Calculated properties

Formula; System; Functional; Remark; Segregation energy from a substitutional site in bulk CoSi2 (negative if bound) (most stable site) [eV]
P substituting for Co at the Σ9 (221)[1-10] symmetric tilt grain boundary in fluorite CoSi2; one solute per 1.27 nm² of boundary area; r²SCAN; not checked against measurements; 0.06